DFT results

crystal; case; method; remark; In-O bond length (min) [Å]; distance from In to its farthest bonded O neighbor [Å]; d(In–O_ads) [Å]
adsorbate-free In2O3(111) in the bixbyite structure; "surface In atom (bonded to 5 O, and to O of the adsorbate; 0.9 Å below the adsorbate-free surface's top heavy atom) beside intact adsorbed acetic acid, adsorbed at a surface density of 0.56 × 10¹⁴ per cm²"; r2SCAN+rVV10; at best metastable, as a reacted form is lower; 2.14; 2.41; 2.09